Calculated properties

r2SCAN+rVV10 predicts that the band of the O-H stretch of weakly hydrogen-bonded OH bonded to Si (the lower in wavenumber of 2 such; one mode per cell) at the reacting site after the step O-Ru(C5H5)* + H2O + H2O → O-Ru(OH)* + CpH + H2O (earlier: RuCp2 binds at O-H and loses Cp as CpH) on α-cristobalite SiO$_2$(101) with a single-silanol density of 4.9 nm⁻² (1.6 nm² cell) (remark: such values missed their lab check in r2SCAN+rVV10; the product may have lower forms) has a harmonic frequency of 3702 1/cm and a harmonic wavenumber after deuteration (H → D) of 2697 1/cm.